Simulation summary

1. methyl-terminated amorphous SiO₂ with residual OH (2.8 Si-CH₃ and 1.4 OH per nm²), a model of SiOCH, reaction Ru(tmm)(CO)3 → Ru(tmm)(CO)2* + CO (Ru(tmm)(CO)3 = tricarbonyl(trimethylenemethane)ruthenium) at a full inhibitor layer of (dimethylamino)dimethyl(3,3,3-trifluoropropyl)silane (bound by SiMe2(C2H4CF3)(NMe2) + H* → SiC5H10F3* + C2H7N; 0.7 per nm²), 10 Pa gas pressure, 1.45 nm² cell: transition-state theory on rev-vdW-DF2//r2SCAN+rVV10 (remark: not checked against measurements; one patch of a glass that a learned potential made; the slab may have a lower form; with estimated vibrations) log10 of net reaction events per site per second at 150 °C, disregarding competing reactions -18.6, log10 of net reaction events per site per second at 250 °C, disregarding competing reactions -15.2, log10 of net reaction events per site per second at 350 °C, disregarding competing reactions -12.8